Simulation summary

compound	space group	method	electronic DOS in a window of about ±0.2 eV centered on the Fermi energy [states/eV per atom]
Al5N2As3	Cm	AM05	0.047